Simulation summary

| Formula | Functional | Remark | Result |
|---|---|---|---|
| Σ25 (710)[001] symmetric tilt grain boundary in diamond-cubic Si | r²SCAN | not checked against measurements | grain boundary energy 0.747 J/m²; excess volume per area 0.27 Å |
| the Σ3 (111)[1-10] symmetric tilt grain boundary in bcc Fe | RPBE | the same calculation in r2SCAN missed its lab check; a lower structure may exist | grain boundary energy 1.554 J/m² |